First-principles data

Compound & Space group & Theory & Remark & Highest Γ-point phonon frequency [cm^-1] \\
\hline
ordered GeS$_{0.5}$Se$_{0.5}$ & R-3m & DFT-PBE & without LO-TO splitting & 193 \\